First-principles data

## amorphous InGaZnO_x (In/Ga/Zn molar ratio 2/1/3), Zn atom (bonded to 4 O; to 5 O without the defect; 2.56 Å from the defect) at an O vacancy with one H 2.2 Å away (charge -1; as H on metal; the missing O was bonded to 1 Ga and 2 Zn; the metals nearest to the vacant site are In at 1.6 Å, In at 1.8 Å, Ga at 2.5 Å, Zn at 2.6 Å and Zn at 3.2 Å)
HSE06 on r²SCAN geometries results
remark: such values missed their lab check; a learned potential made the glass; the structure isn't a minimum in HSE06; metals trap two of the electrons, and in HSE06 such forms are almost never as stable as charge +1; includes a lasting rearrangement of the glass
quadrupole coupling C_Q of ⁶⁷Zn: 10.9 MHz

## amorphous InGaZnO_x (In/Ga/Zn molar ratio 1/4/1), Zn atom (bonded to 4 O; 3.74 Å from the defect) at an O vacancy (charge +2; the missing O was bonded to 1 In and 3 Ga; nearest metals Ga at 2.1 Å, Ga at 2.2 Å, Ga at 2.3 Å, In at 2.5 Å and Ga at 3.1 Å)
HSE06 on r²SCAN geometries results
remark: such values missed their lab check; a learned potential made the glass; includes a lasting rearrangement of the glass
quadrupole coupling C_Q of ⁶⁷Zn: 21.7 MHz

## amorphous Ga-Zn-O with Ga:Zn = 1:1, Zn atom (bonded to 4 O at 1.91 to 1.98 Å), defect-free, quenched sample 8
r²SCAN results
remark: such values missed their lab check; a learned potential made the glass
quadrupole coupling C_Q of ⁶⁷Zn: 12.0 MHz
field-gradient asymmetry η: 0.82

## amorphous Ga-Zn-O with Ga:Zn = 1:2, Zn atom (bonded to 3 O and 1 H; to 4 O without the defect; 1.66 Å from the defect) at interstitial H (charge -1; as H on metal; nearest metals Zn at 1.6 Å, Zn at 1.7 Å, Zn at 2.3 Å, Zn at 2.5 Å and Ga at 2.9 Å)
r²SCAN results
remark: such values missed their lab check; a learned potential made the glass; usually not the lowest form at this charge
quadrupole coupling C_Q of ⁶⁷Zn: -30.4 MHz
field-gradient asymmetry η: 0.51

## amorphous InGaZnO_x (In/Ga/Zn molar ratio 2/1/2), Zn atom (bonded to 4 O; 3.48 Å from the defect) at an O vacancy with one H 2.9 Å away (charge -1; as H on metal; the missing O was bonded to 2 Ga and 1 Zn; the metals nearest to the vacant site are In at 2.1 Å, In at 2.1 Å, Zn at 2.2 Å, Zn at 3.3 Å and Ga at 3.4 Å)
r²SCAN results
remark: such values missed their lab check; a learned potential made the glass; it may ionize in a larger cell; metals trap two of the electrons, and in HSE06 such forms are almost never as stable as charge +1; includes a lasting rearrangement of the glass
quadrupole coupling C_Q of ⁶⁷Zn: 20.7 MHz
field-gradient asymmetry η: 0.81

## amorphous In-Zn-O with In:Zn = 1:5, Zn atom (bonded to 4 O; 2.35 Å from the defect) (the higher in coupling of 2 such) at interstitial H (charge -1; as a hydroxyl; nearest metals Zn at 2.3 Å, Zn at 2.3 Å, Zn at 2.6 Å, In at 2.6 Å and In at 2.6 Å)
r²SCAN results
remark: such values missed their lab check; a learned potential made the glass; metals trap two of the electrons, and in HSE06 such forms are almost never as stable as charge +1; the sign means little, as η is near 1
quadrupole coupling C_Q of ⁶⁷Zn: 20.1 MHz
field-gradient asymmetry η: 0.97

## amorphous In-Zn-O with In:Zn = 1:3, Zn atom (bonded to 4 O at 1.91 to 2.03 Å), defect-free, quenched sample 7
r²SCAN results
remark: such values missed their lab check; a learned potential made the glass
quadrupole coupling C_Q of ⁶⁷Zn: -15.8 MHz
field-gradient asymmetry η: 0.81

## amorphous InGaZnO_x (In/Ga/Zn molar ratio 1/1/2), Zn atom (bonded to 4 O; 3.67 Å from the defect) at an O vacancy (charge 0; the missing O was bonded to 2 In and 1 Ga; nearest metals Ga at 1.5 Å, In at 1.7 Å, In at 2.2 Å, Ga at 3.3 Å and Ga at 3.5 Å)
HSE06 on r²SCAN geometries results
remark: such values missed their lab check; a learned potential made the glass
quadrupole coupling C_Q of ⁶⁷Zn: 23.3 MHz